First-principles data

compound & symmetry & functional & result \\
\hline
hexagonal AuIn$_{3}$Ni$_{2}$Y$_{3}$ & P$\bar{6}$2m & r2SCAN meta-GGA & zz component of the Y electric-field-gradient tensor in its principal axis system 2.38 ×10²¹ V/m²; EFG asymmetry (Y) 0.64; zz component of the Ni electric-field-gradient tensor in its principal axis system 7.43 ×10²¹ V/m²; EFG asymmetry (Ni) 0.00; absolute value of the nuclear quadrupole coupling constant of nickel 29.1 MHz; maximum nickel nuclear quadrupole resonance (NQR) frequency 14.6 MHz \\
tetragonal Al$_{2}$CoFe$_{2}$Hf$_{2}$Ir & P$\bar{4}$m2 & r2SCAN meta-GGA & absolute value of the nuclear quadrupole coupling constant of cobalt 3.04 MHz; maximum cobalt nuclear quadrupole resonance (NQR) frequency 0.652 MHz; zz component of the Al electric-field-gradient tensor in its principal axis system 0.29 ×10²¹ V/m²; EFG asymmetry (Al) 0.88; absolute value of the nuclear quadrupole coupling constant of aluminum 1.02 MHz; maximum aluminum nuclear quadrupole resonance (NQR) frequency 0.276 MHz \\
hexagonal AsNiSr & P$\bar{6}$m2 & r2SCAN meta-GGA & average Sr Bader charge 1.39 e; average Ni Bader charge -0.32 e; average As Bader charge -1.07 e \\
rhombohedral Ce$_{3}$Na$_{3}$S$_{8}$Ti & R$\bar{3}$m & r2SCAN meta-GGA & DOS at the Fermi level 0.46 per eV per atom \\
orthorhombic Ag$_{5}$Ca$_{6}$Cu & Cmmm & r2SCAN meta-GGA & interband ε$_{2}$ at 3 eV 4.5; interband ε$_{2}$ at 5 eV 2.7 \\
orthorhombic Co$_{3}$K$_{2}$S$_{4}$ & Fddd & r2SCAN meta-GGA & ΔH$_{f}$ -0.8 eV/atom \\
cubic Mn$_{4}$RuW & F$\bar{4}$3m & r2SCAN meta-GGA & orbital-resolved DOS at E$_{F}$ for W 5d (eV⁻¹ per W atom) 0.58; orbital-resolved DOS at E$_{F}$ for Mn 3d (eV⁻¹ per Mn atom) 0.77; orbital-resolved DOS at E$_{F}$ for Ru 4d (eV⁻¹ per Ru atom) 0.75 \\
monoclinic AgBr$_{6}$NaZn$_{2}$ & C2/c & r2SCAN+rVV10 & m$_{h}$ at 19° to [100] 1.8 m_e; b-axis hole effective mass 6.7 m_e; hole effective mass at 19° from the normal to the ab plane 8.2 m_e \\
Ca2Ir2Zn3In & Cm & r2SCAN meta-GGA & bare Drude plasma energy 3.80 eV; minimum Drude plasma frequency over polarization directions 2.54 eV; lowest plasmon energy 12.91 eV; −Re(ε)/Im(ε) at a wavelength of 633 nm 0.54; solar absorptance of an opaque sample 38 %; T$_{lum}$ (film thickness 10 nm) 25 % \\
cubic Ba$_{2}$CuO$_{6}$Ta & Fm$\bar{3}$m & r2SCAN meta-GGA & ΔE to next VB (same spin) 0.00 eV \\
triclinic C$_{12}$H$_{12}$N$_{10}$O$_{10}$S$_{2}$Zn & P$\bar{1}$ & r2SCAN+rVV10 shifted to the HSE06 gap & static index of refraction (electronic only) 1.69; high-frequency dielectric constant 2.85; refractive index n (λ = 589 nm) 1.71; birefringence in the long-wavelength limit 0.179; Δn(589 nm) 0.192; Abbe value 38 \\
Ca2As2O7 & P-1 & r2SCAN meta-GGA & electron band mass 0.50 m_e \\